Compound & Space group & Case & Theory & Remark & Result & experiment \\
\hline
AgNO2 (silver(I) nitrite) & No. 44 & isolated sheet, 1 layer thick & rev-vdW-DF2 & - & cleavage energy 0.4 J/m2 & - \\
cubic strontium titanium trioxide & - & neutral O vacancy, 40 atoms per supercell, pure elements as reference & MACE-MPA-0 (machine-learned potential) & - & defect formation energy 4.8 eV & - \\
NiBr2 (nickelous bromide) & - & isolated sheet & HSE06 & - & electron affinity 4.1 eV & - \\
NbSi2C3 & No. 156 & neutral Si vacancy (site 2 of 2), 24 atoms per supercell, pure elements as reference & revPBE & doubtful: it includes the strain energy of another functional's geometry & defect formation energy 4.8 eV & - \\
AlGaN2 & No. 26 & neutral N vacancy (site 2 of 2), 32 atoms per supercell, pure elements as reference & PW91 & doubtful: it includes the strain energy of another functional's geometry & defect formation energy 4.5 eV & - \\
Ga4Se3S & P3m1 & neutral Se-on-S antisite (site 1 of 2), 48-atom cell, from the pure elements & SevenNet-0+D3(BJ) (machine-learned potential) & - & defect formation energy 0.2 eV & - \\
GeSiO4 & P21/c & (001) surface, 4.7 Å film & HSE06@PBE & - & ionization energy 9.6 eV & - \\
chalcopyrite zinc tin antimonide(110) & - & film 6.7 angstroms in thickness & HSE03 & doubtful: the gap is so narrow that the bands may be crossed or inverted & calculated band gap 0.1 eV & bulk ZnSnSb2 (chalcopyrite, I-42d): band gap = 0.4 eV (298 K) \\